First-principles data

## CuSb in P63/mmc, No. 194, (10-10) face
r²SCAN+rVV10 results
vacuum work function: 4.53 eV

## CaZn2F6 in P-31m, (10-11) surface
r²SCAN+rVV10 results
γ_surf: 0.67 J m-2

## HfHg3S2Cl6 in P21/c, No. 14
AMSET (on r²SCAN's bands) results
photodiode electron mobility μn: 5.5 cm²/(V s)
μh (photodiode): 0.8 cm²/(V s)

## GaGeTe in R-3m
HSE06+D3 results
calculated energy gap: 0.68 eV

## KNd2NbO6 in C2/m
r2SCAN meta-GGA results
formation energy: -3.25 eV atom⁻¹

## Cu2MgSiTe4 in I-42m
Boltzmann equation in r²SCAN results
relative coherence contribution to the lattice thermal conductivity at room temperature (BTE, r2SCAN): 1.00 %
maximum-to-minimum directional phonon thermal conductivity ratio at room temperature from the r²SCAN functional: 1.27
r2SCAN phonon thermal conductivity κph in the direction of poorest heat conduction at room temperature: 5.23 W/(m K)
mean fractional phonon linewidth ⟨Γ/ω⟩ at room temperature from r²SCAN: 1.2 %
mean κ_lat at room temperature obtained by solving the phonon Boltzmann equation with r2SCAN force constants: 6.15 W/(m K)

## CaGe2O5 in P-1, No. 2
HSE06 hybrid DFT results
calculated energy gap: 4.71 eV

## Heusler Ru2MnGa in Fm-3m
r²SCAN, from the optical spectrum results
intraband plasma frequency: 2.97 eV

## bcc Fe in Im-3m, (111) surface
r²SCAN+rVV10 results
vacuum work function: 3.85 eV
experiment: work function = 4.3 eV (single crystal, (111) face)

## HgMgS2 in P-4m2, No. 115, temperature: 300
HSE06 hybrid DFT results
lattice thermal conductivity (LTC) along the highest-LTC direction, HSE06-BTE, 300 K: 4.11 W/(m K)
average isotopically pure lattice thermal conductivity at room temperature (BTE, HSE06): 3.54 W/(m K)
four-phonon scattering fraction for heat-carrying phonons at room temperature (BTE, HSE06): 27.0 %
phonon MFP at 50% of cumulative κL at room temperature from the HSE06 Boltzmann transport equation: 13.7 nm
a-axis lattice thermal conductivity at room temperature (BTE, HSE06): 4.11 W/(m K)
b-axis lattice thermal conductivity at room temperature (HSE06, phonon BTE): 4.11 W/(m K)

## YPt2In in P63/mmc
r2SCAN meta-GGA results
formation energy: -1.09 eV atom⁻¹

## Tb2SbO2 in I4/mmm, No. 139
Meep, on r²SCAN results
polarization extinction ratio (PER) of the wire grid at 365 nm: 8.3 dB
WGP transmittance at 365 nm: 82 %

## Ni4Ti4Si7 in I4/mmm, No. 139, (501) face, no spin
r2SCAN meta-GGA results
vacuum work function: 4.42 eV

## Ti2ScO5 in C2/c, No. 15
DFT (PBEsol) results
formation energy: -3.23 eV atom⁻¹

## RhCr3N in Pm-3m, No. 221
r²SCAN+rVV10 results
atomic volume: 12.0 Å³ per atom

## GaTm3N in Pm-3m, No. 221, (100) face
r2SCAN meta-GGA results
γ_surf: 1.22 J m-2